Compound; Theory; Remark; Result
the gas-phase reaction ZnEtCl → ZnHCl + C2H4; PBE0-D3(BJ); not checked against measurements; "enthalpy of reaction at 298 K 120.8 kJ/mol; entropy change of the reaction at 298 K and 1 bar 133 J/(mol K)"
the gas-phase oxidative addition MoCp(CO)(NO) + HI → MoHCpI(CO)(NO); r2SCAN-D4//ωB97X-D3(BJ) (ωB97X-V for some structures); the same calculation in ωB97M-V missed its lab check on transition metals' reaction enthalpies; ΔH_rxn at 298 K -196.3 kJ/mol